Calculated properties

When AlNiGe (F-43m) (uniaxial [110] strain of +2.4%) is calculated with PBEsol, the cell volume per atom is 14.7 Å³ per atom.
When LaZrAs2 (R-3m) is calculated with rev-vdW-DF2, the formation energy is -1.36 eV/atom.